When MnSbO2(PO4) in Pbcn, no. 60 is calculated with r²SCAN+U, the average Bader charge of Mn is 1.63 e, the average Bader charge of Sb is 3.14 e, the average Bader charge of P is 3.86 e and the average Bader charge of O is -1.44 e.

We ran DFT-HSE06 on BaLaCuS3 in Cmcm and found that its calculated E_g^dir is 2.49 eV and its calculated band gap with SOC is 2.24 eV.

We ran DFT-r2SCAN on Na3Ba3Sb2As in P-62m, no. 189 and found that its r2SCAN band gap without spin-orbit coupling is 1.09 eV.

When C5H4N2O5Pb in P21/c is calculated with r²SCAN+rVV10, the electron DOS effective mass is 5.5 m0, the effective conduction band density of states (300 K) is 3.2e+20 cm⁻³, the ΔE to next CB is 0.00 eV, the effective mass of a hole (m*_h) is 6.0 m0, the m*_DOS,h is 6.7 m0 and the effective density of states in the valence band at 300 K is 4.4e+20 cm⁻³.